First-principles data

crystal	space group	case	functional	remark	net spin on the atom (in its Voronoi cell) [electrons]
diamond cubic Si	Fd-3m	Pt on Si's site next to interstitial O, charge +1, spin 1/2, about Cs symmetry, nucleus: Si with 4 Si at 2.35 to 2.37 Å, 4.01 Å from the atom with the most spin, mean of 2 alike	PBEsol on HSE06 geometries	probably depends on the cell's size	0.027